Calculated properties

Calculations on C$_{11}$H$_6$F$_5$NO$_2$ [P$\bar{1}$] with r2SCAN+rVV10 shifted to the HSE06 gap yield a n$_∞$ of 1.74, an ε$_∞$ of 3.03, an index of refraction at 589 nm of 1.81, a long-wavelength birefringence of 0.507, a birefringence Δn at 589 nm of 0.621 and a V-number of 13.
With r2SCAN+rVV10 shifted to the HSE06 gap, we obtain for BaAg2HfS4 [I222] a n$_∞$ of 2.48, an ε$_∞$ of 6.13, an index of refraction at 589 nm of 2.71, a long-wavelength birefringence of 0.070, a birefringence Δn at 589 nm of 0.096 and a direct-transition absorption onset at α = 1 × 10⁴ cm⁻¹ of 2.26 eV.
With r2SCAN shifted to the HSE06 gap+SOC, we obtain for TaBiBa$_2$S$_6$ [C2/m] a n$_∞$ of 3.29, an ε$_∞$ of 10.8, an index of refraction at 589 nm of 3.83, a long-wavelength birefringence of 0.110, a birefringence Δn at 589 nm of 0.272 and a direct-transition absorption onset at α = 1 × 10⁴ cm⁻¹ of 1.42 eV.
With r2SCAN shifted to the HSE06 gap, we obtain for BiSmBa$_2$O$_6$ [R$\bar{3}$] a n$_∞$ of 2.03, an ε$_∞$ of 4.13, an index of refraction at 589 nm of 2.09, a long-wavelength birefringence of 0.023, a birefringence Δn at 589 nm of 0.024 and a V-number of 25.
With r2SCAN+rVV10 shifted to the HSE06 gap, we obtain for Rb6ZnBr8 [R-3] a n$_∞$ of 1.70, an ε$_∞$ of 2.88, an index of refraction at 589 nm of 1.73, a long-wavelength birefringence of 0.001, a birefringence Δn at 589 nm of 0.001 and a V-number of 33.
With r2SCAN shifted to the HSE06 gap, we obtain for La$_3$IO$_8$ [Cmcm] a n$_∞$ of 1.99, an ε$_∞$ of 3.97, an index of refraction at 589 nm of 2.03, a long-wavelength birefringence of 0.012, a birefringence Δn at 589 nm of 0.013 and a V-number of 40.
Calculations on LiN$_2$HO$_6$ [C2/c] with r2SCAN shifted to the HSE06 gap yield a n$_∞$ of 1.60, an ε$_∞$ of 2.56, an index of refraction at 589 nm of 1.62, a long-wavelength birefringence of 0.342, a birefringence Δn at 589 nm of 0.366 and a V-number of 38.
Calculations on C$_{32}$H$_{22}$F$_2$N$_6$NiS$_4$ [P$\bar{1}$] with r2SCAN+rVV10 shifted to the HSE06 gap yield a n$_∞$ of 1.89, an ε$_∞$ of 3.59, an index of refraction at 589 nm of 1.99, a long-wavelength birefringence of 0.357, a birefringence Δn at 589 nm of 0.449 and a direct-transition absorption onset at α = 1 × 10⁴ cm⁻¹ of 2.72 eV.
Calculations on V$_3$Ba$_2$HP$_6$O$_{22}$ [P$\bar{1}$] with r2SCAN+U shifted to the HSE06 gap yield a n$_∞$ of 1.69, an ε$_∞$ of 2.86, an index of refraction at 589 nm of 1.71, a long-wavelength birefringence of 0.019, a birefringence Δn at 589 nm of 0.023 and a V-number of 38.
Calculations on ordered Hf$_{0.5}$Ti$_{0.5}$O$_2$ [I$\bar{4}$m2] with r2SCAN shifted to the HSE06 gap yield a n$_∞$ of 2.11, an ε$_∞$ of 4.47, an index of refraction at 589 nm of 2.18, a long-wavelength birefringence of 0.064, a birefringence Δn at 589 nm of 0.088 and a V-number of 23. When Hf0.5Ti0.5O2 (orthorhombic, Pbcn) is measured, the refractive index is 2.2 (film, at 550 nm, annealed, XPS Hf:Ti 0.38:0.62).
Calculations on RbCoNpN3 [P-1] with r2SCAN shifted to the HSE06 gap yield a n$_∞$ of 3.54, an ε$_∞$ of 12.5, an index of refraction at 589 nm of 2.77, a long-wavelength birefringence of 2.466, a birefringence Δn at 589 nm of 1.414 and a direct-transition absorption onset at α = 1 × 10⁴ cm⁻¹ of 1.04 eV.
Calculations on K2Al2H2O3 [C2/m] with r2SCAN shifted to the HSE06 gap yield a n$_∞$ of 1.57, an ε$_∞$ of 2.45, an index of refraction at 589 nm of 1.58, a long-wavelength birefringence of 0.024, a birefringence Δn at 589 nm of 0.026 and a V-number of 46.
Calculations on MoCa$_3$O$_6$ [R$\bar{3}$] with r2SCAN shifted to the HSE06 gap yield a n$_∞$ of 2.05, an ε$_∞$ of 4.19, an index of refraction at 589 nm of 2.12, a long-wavelength birefringence of 0.028, a birefringence Δn at 589 nm of 0.031 and a V-number of 19.
Calculations on KAgYBr6 [C2] with r2SCAN+rVV10 shifted to the HSE06 gap yield a n$_∞$ of 2.04, an ε$_∞$ of 4.16, an index of refraction at 589 nm of 1.80, a long-wavelength birefringence of 0.370, a birefringence Δn at 589 nm of 0.359 and a direct-transition absorption onset at α = 1 × 10⁴ cm⁻¹ of 1.28 eV.
Calculations on CdPbSr$_2$Cl$_8$ [P2/m] with r2SCAN shifted to the HSE06 gap+SOC yield a n$_∞$ of 1.80, an ε$_∞$ of 3.23, an index of refraction at 589 nm of 1.84, a long-wavelength birefringence of 0.070, a birefringence Δn at 589 nm of 0.078 and a V-number of 27.
Calculations on C$_{13}$H$_{15}$N$_2$O$_5$PS [P$\bar{1}$] with r2SCAN+rVV10 shifted to the HSE06 gap yield a n$_∞$ of 1.76, an ε$_∞$ of 3.08, an index of refraction at 589 nm of 1.80, a long-wavelength birefringence of 0.290, a birefringence Δn at 589 nm of 0.334 and a V-number of 22.